Compound & Case & Method & Remark & NQCC C_Q for ¹⁷O [MHz] & Electric field gradient asymmetry parameter \\
\hline
amorphous InGaZnO$_{4}$ generated with a cooling rate of 3 K/ps & O atom (bonded to 1 In, 1 Ga and 1 Zn at 1.87 to 2.12 Å), defect-free, melt-quenched sample 5 & r2SCAN meta-GGA & such values missed their lab check; a learned potential made the glass & 4.18 & 0.85 \\